First-principles data

As1 Fe1 In1 O5 Th2 in No. 11 (double counting: following, bands: r2scan, kelvin: 600) was studied in r2SCAN+DMFT at 600 K, where its magnetic ions' share of the states at the poorer edge of the gap by DMFT, taken as 0 if there is no gap or a wide band sets it equals 0.00 %.
Within r2SCAN, Na3 Os5 Pb2 in No. 11 is found to have a magnetic moment of 0.00 μB/atom.